First-principles data

LAK predicts that lithium sulfide(11-20) [P63/mmc] (7.8 Å film) (remark: doubtful: it includes the strain energy of another functional's geometry) has a surface energy of 0.53 J/m^2.
DFT (LDA) predicts that Heusler MnRh2Al(110) (6.3 Å film) (remark: doubtful: it includes the strain energy of another functional's geometry) has a surface energy of 2.58 J/m^2.
DFT-PBEsol predicts that MgTi4Rh5(110) [P4/mmm] (6.6 Å film) has a surface energy of 1.85 J/m^2.
DFT-HSE06 gives LaInPo2(110) [Amm2] (9.7 Å film) a surface energy of 0.37 J/m^2.